DFT results

LDA run on monoclinic NiSnTe4 (space group #10) finished: density of electronic states g(E) within roughly 0.4 eV on either side of the Fermi level = 0.527 states/eV per atom
PET-MAD-S 1.6 (machine-learned potential) run on MgIn2Ga2 (space group P4/mbm) finished: formation enthalpy = 0.01 eV/atom
LDA run on ScZnCrO4 (space group Imma), F substituting for O (next to 2 Cr, 1 Sc and 1 Zn), 1 in 16 finished: calculated largest gap near EF = 0.858 eV, calculated occupied-unoccupied gap = 0.000 eV
HISS run on cubic Pd (space group #225), substitutional Re atom, with 3.7% rhenium finished: density of electronic states g(E) within roughly 0.4 eV on either side of the Fermi level = 0.953 states/eV per atom
rVV10 run on tetragonal Nb2Te (space group #129), neutral H at an interstitial site, 24-atom supercell, Te-rich conditions finished: formation energy E_f = -0.19 eV
LDA run on monoclinic SnGe5 (space group #8), neutral Sn monovacancy (site 2 of 2), 36-atom supercell, Ge-rich conditions (remark: doubtful: it includes the strain energy of another functional's geometry) finished: formation energy E_f = 2.43 eV
r2SCAN+SOC run on orthorhombic Au4Si (space group #20), (001) surface, 7.8-Å-thick slab (remark: doubtful: it includes the strain energy of another functional's geometry) finished: γ_surf = 0.95 J/m^2
revM06 run on ZrI2Cl (space group Amm2) (remark: doubtful) finished: calculated largest gap near EF = 2.632 eV
PBEsol run on Cs4Rb2SbBi (space group P-6m2), neutral Rb vacancy (9-fold site), 32-atom cell finished: density of electronic states g(E) within roughly 0.4 eV on either side of the Fermi level = 1.067 states/eV per atom
r2SCAN run on orthorhombic RuAgO3 (space group #47), neutral native O interstitial, 30-atom simulation cell, with respect to the elemental phases finished: formation energy E_f = 1.60 eV
r2SCAN run on chalcopyrite CuGaSe2 (space group I-42d), Ru substituting for Ga, 1 in 8 finished: energy of substitution = 2.44 eV
PBEsol run on orthorhombic TaIrSi (space group #62), (001) surface, 10.9-Å-thick slab finished: workfunction = 4.58 eV
rVV10 run on SrSnTeO6 (space group P312), (11-20) surface, 5.3 Å film finished: electron affinity χ = 4.28 eV
HISS run on tetragonal LuPd4 (space group #87) finished: density of electronic states g(E) within roughly 0.4 eV on either side of the Fermi level = 0.264 states/eV per atom
r2SCAN run on orthorhombic TlF3 (space group #62), (010) surface, 7.1-Å-thick slab finished: γ_surf = 0.29 J/m^2
PET-OMat-S (machine-learned potential) run on tetragonal W2FeB2 (space group #127), Ni replacing Fe, site fraction 1/6 finished: energy of substitution = 0.11 eV